First-principles data

Formula	System	Functional	Stockholder (Hirshfeld) charge on Hf [e]	Least positive Hirshfeld partial charge on a methoxide ligand [e]	Maximum Hirshfeld charge among the OMe ligands [e]	Hirshfeld fragment charge of NMe3 [e]
gaseous Hf(OMe)4(NMe3)	name: tetramethoxo(trimethylamine)hafnium	ωB97X-D3(BJ)	0.77	-0.25	-0.23	0.22